Computed values

At the r2SCAN+rVV10 level, HfCl4 adsorbed on a full inhibitor layer of aniline (bound by aniline + OH* → C6H6N* + H2O; 4.2 per nm²), less one molecule per cell, on amorphous HfO₂ with 6.7 OH/nm² (1.19 nm² surface unit cell) (remark: it binds more strongly between the inhibitors; one patch of a glass that a learned potential made) shows a shortest distance from the molecule's Hf to an inhibitor's C of 2.63 Å, a shortest distance from the molecule's Hf to an inhibitor's N of 2.28 Å, a height of the precursor's Hf above the undisturbed layer's top heavy atom of -1.3 Å and a net Bader charge of the adsorbed molecule of -0.17 e. At the r2SCAN+rVV10 level, HfCl4 adsorbed on a full inhibitor layer of benzoic acid (bound by PhCOOH + NH2* → C7H5O2* + NH3; 4.3 per nm²), less one molecule per cell, on amorphous Si₃N₄ with surface densities of 4.3 NH₂ and 4.3 NH per nm² (1.16 nm² surface unit cell) (remark: one patch of a glass that a learned potential made; the slab has a lower form) shows a shortest distance from the molecule's Hf to an inhibitor's C of 3.69 Å, a height of the precursor's Hf above the undisturbed layer's top heavy atom of 0.5 Å and a net Bader charge of the adsorbed molecule of -0.02 e.